Q: What does r2SCAN+rVV10 give for the reaction AlHMe2 → AlC2H6* + H* (AlHMe2 = hydridodimethylaluminium) at a full inhibitor layer of (dimethylamino)trimethylsilane (bound by SiMe3(NMe2) + H* → SiC3H9* + C2H7N; 2.8 per nm²), less one molecule per cell, on amorphous SiO2 with 4.1 OH per nm² (1.45 nm² cell) (remark: one patch of a glass that a learned potential made; the slab has a lower form)?
A: The length of the reacting H–Si bond in the transition-state structure is 1.48 Å, the length of the reacting O–Si bond in the transition-state structure is 2.46 Å, the length of the reacting Al–O bond in the transition-state structure is 3.54 Å and the length of the reacting Al–H bond in the transition-state structure is 3.39 Å.